Simulation summary

Task: estimate the r²SCAN result for a (10-10)-oriented surface of Pt2 Sn1 Y1 [P63/mmc].
Answer: surface energy σ 1.4 J m-2

Task: estimate the r²SCAN result for a (021)-oriented surface of Ca15 Ge16 O48 Sn1 [Cm].
Answer: surface energy σ 1.3 J m-2

Task: estimate the r²SCAN result for the (101) surface of Sc6CoRu5 [Immm].
Answer: surface energy σ 2.1 J m-2

Task: estimate the r2SCAN+U+rVV10 result for a (001)-oriented surface of Magnéli phase V3O5 [P2/c].
Answer: surface energy σ 1.4 J m-2

In experiments on CeO2 (Fm-3m), the mean surface energy is 0.86 J/m² (surface enthalpy, hydrated surface, averaged over facets, calorimetry on nanoparticles).
Task: estimate the r²SCAN result for a (110)-oriented surface of ceria (CeO2).
Answer: surface energy σ 1.1 J m-2

Task: estimate the r²SCAN result for the (11-3) surface of Sc2Ti2N3 [C2/m].
Answer: surface energy σ 1.5 J m-2

Q: What does r²SCAN give for a (10-14)-oriented surface of Ca3 Li1 O6 Os1 [R-3c]?
A: The surface energy σ is 1.3 J m-2.

Task: estimate the r²SCAN result for a (001)-oriented surface of In8 Te16 Y7 Zn1 [Cm].
Answer: surface energy σ 0.1 J m-2

Q: What does r²SCAN give for a (101)-oriented surface of Au10 Sr1 Zn2 [Fmmm]?
A: The surface energy σ is 0.9 J m-2.

Task: estimate the r2SCAN+rVV10 result for a (100)-oriented surface of Ge1 Mn2 V1 [Fm-3m].
Answer: surface energy σ 1.8 J m-2

Task: estimate the r²SCAN result for a (111)-oriented surface of antiperovskite Ni3CuN.
Answer: surface energy σ 1.9 J m-2

Q: What does r²SCAN give for a (11-1)-oriented surface of Cu3 Ga3 Se2 Te4 [C2]?
A: The surface energy σ is 0.4 J m-2.

Task: estimate the r2SCAN+rVV10 result for a (01-12)-oriented surface of hexagonal Sb2Te [P-3m1].
Answer: surface energy σ 0.5 J m-2

Q: What does r²SCAN give for a (10-13)-oriented surface of Ba3 O9 Sr1 Ta2 [P63/mmc] (remark: may be polar)?
A: The surface energy σ is 1.0 J m-2.

Q: What does r2SCAN+D4 give for a (20-23)-oriented surface of Bi1 Te3 Zr4 [P-6m2]?
A: The surface energy σ is 1.0 J m-2.

Q: What does r2SCAN+rVV10 give for a (0001)-oriented surface of As2 Mg2 Sr1 [P-3m1]?
A: The surface energy σ is 0.8 J m-2.